crystal, symmetry, case, method, remark, result
GeWO5, I4mm, -, MACE-MPA-0 (machine-learned potential), -, atomic volume 16.7 Å³/atom
BaCd2PSb, P3m1, -, GGA-PBEsol, -, theoretical electronic band gap 0.00 eV
InGaS2, P-6m2, -, PBE+D3, -, atomic volume 24.4 Å³/atom
GeSi2, Imm2, -, PET-OMAD-S (machine-learned potential), without LO-TO splitting, highest optical phonon frequency at Γ 476 cm^-1
NbSn3S4Se4, -, sheet, revPBE, -, density of states N(E) averaged over approximately EF ± 0.2 eV 0.174 states/eV per atom
K6PAs, P-6m2, -, GGA-PBE, -, lattice constant a 5.804 Å; length of lattice vector c 10.27 Å; calculated density 1.888 g/cm3; mean nearest-neighbor separation 3.360 Å
FeIrP, Amm2, -, GGA-PBE, -, maximum atom-resolved spin moment 2.353 Bohr magnetons
Mn6ZnGeC2, P4/mmm, "+1.5% uniaxial deformation along [001], cell otherwise fixed", AM05, -, total magnetic moment per atom 0.79 μ_B/atom